## hydroxylated (-111) surface of monoclinic HfO2 with 2.3 terminal and 2.3 bridging OH groups per nm², surface Hf atom (bonded to 6 O and H; 1.9 Å below the adsorbate-free surface's top heavy atom) beside intact adsorbed SiH3Cl, areal coverage of 0.76 per square nanometer
HSE06 ΔSCF on r2SCAN+rVV10 geometries results
remark: its lab check passed, but had no case like this; partly dissociated, with a bond stretched by over 18%; at best metastable, as a reacted form is lower; less sure for a transition metal in a compound
hafnium 4f7/2 core-electron binding energy shift (ΔCEBE) from the same level in the substrate: 0.06 eV